{"compound": "ReCo3", "space_group": "P63/mmc", "method": "DFT-HSE06", "remark": "doubtful; without LO-TO splitting", "highest optical phonon frequency at Γ [cm⁻¹]": 309}
{"compound": "Al₂TaN₃O", "space_group": "Immm", "method": "HISS", "remark": "without LO-TO splitting", "highest optical phonon frequency at Γ [cm⁻¹]": 1091}